[HISS + one-dimensional multiphonon theory with HSE06 coupling] 4H-carborundum, Si-F pair (Si(C)–F(i)), at the k site of the C sublattice, magnetization 1 μB (charge state +2) and 0 μB (charge state +1), metastable geometry in charge state +1 (remark: one charge is never the lowest (negative U); such values missed their lab check badly, and real capture can be far faster): hole-capture cross section of the +1 charge state at 300 K, direct multiphonon process = 8.9e-18 cm²
[HSE06 + one-dimensional multiphonon theory] C in Fd-3m, Pt on C's site, net spin 3 μB at charge -1 and 2 μB at charge -2 (remark: such values missed their lab check badly, and real capture can be far faster): direct nonradiative multiphonon electron capture cross section at T = 300 K, initial charge state -1 = 2.1e-19 cm², direct nonradiative multiphonon electron capture cross section at T = 150 K, initial charge state -1 = 1.6e-20 cm², direct nonradiative multiphonon electron capture cross section at T = 450 K, initial charge state -1 = 6.4e-19 cm², direct multiphonon rate coefficient for electron capture at T = 300 K into the defect with initial charge q = -1 = 3.6e-12 cm³/s, thermal activation energy of σn near 300 K, electron capture at q = -1 = 0.08 eV
[HSE06 + one-dimensional multiphonon theory] bixbyite diindium trioxide in Ia-3, #206, Ru substitutional on In, In site in a shell of 6 O, mean radius 2.18 Å, charge states +2 and +1 with net moments of 3 μB and 2 μB respectively (remark: the host also self-traps holes; the repulsion is overstated; such values missed their lab check badly, and real capture can be far faster): hole-capture cross section of the +1 charge state at 300 K, direct multiphonon process = 1.5e-22 cm², hole-capture cross section of the +1 charge state at 150 K, direct multiphonon process = 1.8e-24 cm², hole-capture cross section of the +1 charge state at 450 K, direct multiphonon process = 1.6e-21 cm², direct multiphonon hole capture coefficient at 300 K for the defect in charge state +1 = 7.9e-16 cm³/s, apparent activation energy Eσ for hole capture at charge +1, from the cross-section near 300 K = 0.16 eV
[r2SCAN + one-dimensional multiphonon theory with HSE06 coupling] hexagonal lanthanum sesquioxide in P-3m1, #164, C substitutional on O, net spin moment: 0 μB for charge +4, 1 μB for charge +3, metastable defect configuration for charge +4 (remark: one charge is never the lowest (negative U); the host also self-traps holes; the repulsion is overstated; such values missed their lab check badly, and real capture can be far faster): hole-capture cross section of the +3 charge state at 300 K, direct multiphonon process = 8.4e-21 cm²
[r2SCAN + one-dimensional multiphonon theory with HSE06 coupling] hexagonal germanium(IV) oxide, B substitutional on Ge, net spin moment: 2 μB for charge +1, 1 μB for charge 0, metastable defect configuration for charge +1 (remark: the same atoms are lower as another defect; one charge would lose its carrier to a band; depends on the cell's size; from an extrapolated curve; such values missed their lab check badly, and real capture can be far faster): hole-capture cross section of the 0 charge state at 300 K, direct multiphonon process = 5.7e-18 cm²
[DD-r2SCAN + one-dimensional multiphonon theory with HSE06 coupling] monoclinic HfO2 in P21/c, Ti on Hf's site next to interstitial N, net spin 0 μB at charge +3 and 1 μB at charge +2, in a metastable form at charge +2 (remark: it has rearranged away from the named sites; other routes probably dominate; depends on where the coupling is taken; such values missed their lab check badly, and real capture can be far faster): direct nonradiative multiphonon electron capture cross section at T = 300 K, initial charge state +3 = 9.3e-23 cm²
[HSE06 + one-dimensional multiphonon theory] beta-trisilicon tetranitride in P63/m, #176, Al-vacancy pair (Al(Si)–V(N)), N site in a shell of 3 Si, mean radius 1.73 Å, charge states +1 and 0 with net moments of 1 μB and 0 μB respectively (remark: one charge is never the lowest (negative U); such values missed their lab check badly, and real capture can be far faster): hole-capture cross section of the 0 charge state at 300 K, direct multiphonon process = 4.6e-18 cm², hole-capture cross section of the 0 charge state at 150 K, direct multiphonon process = 9e-19 cm², hole-capture cross section of the 0 charge state at 450 K, direct multiphonon process = 1.1e-17 cm², direct multiphonon hole capture coefficient at 300 K for the defect in charge state 0 = 5.3e-11 cm³/s, apparent activation energy Eσ for hole capture at charge 0, from the cross-section near 300 K = 0.06 eV
[DD-r2SCAN + one-dimensional multiphonon theory with HSE06 coupling] anatase titanium(IV) oxide, Bi substitutional on Ti, spin magnetic moments of 0 and 1 μB in charge states +1 and 0, respectively (remark: one charge is never the lowest (negative U); other routes probably dominate; such values missed their lab check badly, and real capture can be far faster): direct nonradiative multiphonon electron capture cross section at T = 300 K, initial charge state +1 = 1.5e-19 cm²
[DD-r2SCAN + one-dimensional multiphonon theory with HSE06 coupling] cuprite (red copper oxide), H in an interstitial position, net spin moment: 0 μB for charge +1, 1 μB for charge 0, metastable defect configuration for charge 0 (remark: one vibration describes it poorly; such values missed their lab check badly, and real capture can be far faster): hole-capture cross section of the 0 charge state at 300 K, direct multiphonon process = 3.6e-23 cm²
[HSE06 + one-dimensional multiphonon theory] diamond cubic elemental silicon in Fd-3m, #227, Zn-Cr pair (Zn(Si)–Cr(i)), spin magnetic moments of 4 and 5 μB in charge states 0 and -1, respectively (remark: the carrier changes its orbital on the way; depends on where the coupling is taken; such values missed their lab check badly, and real capture can be far faster): direct nonradiative multiphonon electron capture cross section at T = 300 K, initial charge state 0 = 4.8e-16 cm², direct nonradiative multiphonon electron capture cross section at T = 150 K, initial charge state 0 = 1.7e-16 cm², direct nonradiative multiphonon electron capture cross section at T = 450 K, initial charge state 0 = 7.9e-16 cm², direct multiphonon rate coefficient for electron capture at T = 300 K into the defect with initial charge q = 0 = 9.9e-09 cm³/s, thermal activation energy of σn near 300 K, electron capture at q = 0 = 0.04 eV
[HISS + one-dimensional multiphonon theory with HSE06 coupling] cassiterite (tin(IV) oxide), C substitutional on O, spin magnetic moments of 0 and 1 μB in charge states 0 and -1, respectively (remark: one charge is never the lowest (negative U); a lower electronic state was found; other routes probably dominate; such values missed their lab check badly, and real capture can be far faster): direct nonradiative multiphonon electron capture cross section at T = 300 K, initial charge state 0 = 1.1e-19 cm², hole-capture cross section of the -1 charge state at 300 K, direct multiphonon process = 2.8e-22 cm²
[r2SCAN + one-dimensional multiphonon theory with HSE06 coupling] B1 magnesium monoxide, Hg substitutional on Mg, spin magnetic moments of 1 and 0 μB in charge states -1 and -2, respectively (remark: such values missed their lab check badly, and real capture can be far faster): direct nonradiative multiphonon electron capture cross section at T = 300 K, initial charge state -1 = 5.3e-16 cm²
[HISS + one-dimensional multiphonon theory with HSE06 coupling] wurtzite GaN in P63mc, Be on Ga's site next to a vacancy of N, net spin 0 μB at charge +2 and 1 μB at charge +1 (remark: one charge is never the lowest (negative U); such values missed their lab check badly, and real capture can be far faster): hole-capture cross section of the +1 charge state at 300 K, direct multiphonon process = 5.9e-19 cm²
[DD-r2SCAN + one-dimensional multiphonon theory with HSE06 coupling] indium gallium zinc oxide (InGaZnO4) in P2/m, #10, Li-N pair (Li(Zn)–N(O)), cation-ordered structure, O site coordinated by 2 Ga + 2 Zn, average distance 2.03 Å, total magnetic moment 2 μB for q = +2 and 1 μB for q = +1, metastable configuration for q = +1 (remark: one charge is never the lowest (negative U); one vibration describes it poorly; from an extrapolated curve; other routes probably dominate; such values missed their lab check badly, and real capture can be far faster): hole-capture cross section of the +1 charge state at 300 K, direct multiphonon process = 3.1e-19 cm²
[r2SCAN + one-dimensional multiphonon theory with HSE06 coupling] θ-Al2O3 in C2/m, F on O's site, on the O site with 3 Al neighbours at a mean 1.79 Å, net spin 0 μB at charge +1 and 1 μB at charge 0, in a metastable form at charge +1 (remark: one charge is never the lowest (negative U); from an extrapolated curve; other routes probably dominate; such values missed their lab check badly, and real capture can be far faster): direct nonradiative multiphonon electron capture cross section at T = 300 K, initial charge state +1 = 1.2e-17 cm²
[r2SCAN + one-dimensional multiphonon theory with HSE06 coupling] BN in F-43m, Fe on B's site, net spin 4 μB at charge +1 and 5 μB at charge 0, in a metastable form at charge +1 (remark: a lower electronic state was found; from an extrapolated curve; such values missed their lab check badly, and real capture can be far faster): hole-capture cross section of the 0 charge state at 300 K, direct multiphonon process = 1.4e-14 cm²